DFT results

According to PET-OMat-S (machine-learned potential), tetragonal TaTiNi2Ge4 in #99 (under an applied pressure of 10 GPa) (remark: without LO-TO splitting) has a highest-frequency Γ mode without LO–TO splitting of 302 1/cm.
According to SCAN, monoclinic MoAg in #11 (remark: doubtful: it includes the strain energy of another functional's geometry) has a formation energy from the elements of 0.43 eV atom⁻¹.